Calculated properties

MACE-MPA-0 (machine-learned potential) gives orthorhombic Co$_6$PdMn$_5$ (Cmmm) (remark: without LO-TO splitting) a highest-frequency Γ mode without LO–TO splitting of 254 cm-1.
PET-OMat-S (machine-learned potential) predicts that rhombohedral PbRbI$_3$ (R$\bar{3}$c) (remark: without LO-TO splitting) has a highest-frequency Γ mode without LO–TO splitting of 108 cm-1.
rVV10 predicts that rhombohedral In$_3$Se$_4$ (R$\bar{3}$m) (remark: without LO-TO splitting) has a highest-frequency Γ mode without LO–TO splitting of 181 cm-1.
HSEsol+SOC gives Ti2Au2AlIn (P-4m2) (remark: without LO-TO splitting) a highest-frequency Γ mode without LO–TO splitting of 313 cm-1.